Calculations on a V_Si⁰ center in TiSi (titanium monosilicide) [Cmcm, No. 63] (in the titanium-rich limit, using a cell of 24 atoms) with GGA-PBEsol yield a defect formation energy of 1.24 eV.
With r²SCAN, we obtain for a Mn_Zn⁰ center (next to 8 Rh and 6 Zn) in MnRh3Zn4 [P4/mmm, No. 123] (vs. pure elements, 32 atoms/cell) a defect formation energy of -0.04 eV.
With HSE, we obtain for a neutral Sn interstitial in PdNi2Sn4 [R-3m] (28-atom cell, from the pure elements) (remark: doubtful: it includes the strain energy of another functional's geometry) a defect formation energy of 1.13 eV.
With r2SCAN+rVV10, we obtain for an O_i⁰ center in GeSc2Te [R-3m, No. 166] (vs. pure elements, 28 atoms/cell) a defect formation energy of -2.94 eV.
Calculations on a V_O⁰ center in Ba2BiO6Ta [R-3, No. 148] (vs. pure elements, 40 atoms/cell) with HSE (remark: doubtful: it includes the strain energy of another functional's geometry) yield a defect formation energy of 4.25 eV.
Calculations on a V_Cs⁰ center (6-fold site) in CoCs3H6 [Fm-3m, No. 225] (vs. pure elements, 30 atoms/cell) with vdW-DF2 yield a defect formation energy of 1.26 eV.
Calculations on a N_i⁰ center in Al12RhRu [Amm2, No. 38] (vs. pure elements, 28 atoms/cell) with DFT-LDA (remark: doubtful: it includes the strain energy of another functional's geometry) yield a defect formation energy of -2.23 eV.
Calculations on a V_N⁰ center (site 2 of 7) in InN7Sc5Y [R3m, No. 160] (vs. pure elements, 42 atoms/cell) with GGA-PBEsol yield a defect formation energy of 3.56 eV.
With MACE-MPA-0 (machine-learned potential), we obtain for a neutral Na vacancy in a sheet of Na2HfI6 (36-atom cell, from the pure elements) a defect formation energy of 2.48 eV.
Calculations on a Bi_Te⁰ center in BiLaTe [Pnma, No. 62] (vs. pure elements, 24 atoms/cell) with MACE-MPA-0 (machine-learned potential) yield a defect formation energy of 1.39 eV.
Calculations on a V_Hf⁰ center (site 2 of 2) in C4Hf2NbTi [P2/m, No. 10] (vs. pure elements, 32 atoms/cell) with HSE (remark: doubtful: it includes the strain energy of another functional's geometry) yield a defect formation energy of 8.31 eV.
Calculations on a Pt_Ge⁰ center in Ge2PdPt5Si [Cm, No. 8] (vs. pure elements, 27 atoms/cell) with r²SCAN yield a defect formation energy of 1.86 eV.
Calculations on a V_O⁰ center (site 5 of 8) in ordered Cd0.125Zn0.875O [P3m1, No. 156] (vs. pure elements, 64 atoms/cell) with r²SCAN yield a defect formation energy of 4.21 eV.
Calculations on a V_In⁰ center (site 1 of 2) in CdIn2S2Se2 [C2, No. 5] (vs. pure elements, 35 atoms/cell) with r2SCAN+D3(BJ) (remark: doubtful: it includes the strain energy of another functional's geometry) yield a defect formation energy of 5.62 eV.
Calculations on a C_i⁰ center in GeNTi3 [Cmcm, No. 63] (vs. pure elements, 30 atoms/cell) with optPBE-vdW (remark: doubtful: it includes the strain energy of another functional's geometry) yield a defect formation energy of 1.73 eV.
Calculations on a V_Zr⁰ center in Nb2TaZr [P4/mmm, No. 123] (vs. pure elements, 32 atoms/cell) with PET-MAD-S 1.6 (machine-learned potential) yield a defect formation energy of 2.91 eV.